Calculated properties

With DFT-LDA, we obtain for IrRh5Pt2Al8 (space group Fmmm) (remark: doubtful: it includes the strain energy of another functional's geometry) an alloy formation enthalpy from the Pmmm parent compounds Rh3PtAl4 and Ir3PtAl4 of -2.318 meV per atom.